DFT results

Compound & Space group & Method & ΔE$_{f}$ [eV per atom] \\
\hline
V$_{4}$FePd$_{5}$ & P4/m & r2SCAN & -0.22 \\